DFT results

NaSnBr3 in R3c was studied in r²SCAN+rVV10, where its magnetic moment per atom equals 0.00 μB/atom.
Within B3LYP, Ti8Ga2GeO21 in Imm2 is found to have a magnetic moment per atom of 0.00 μB/atom.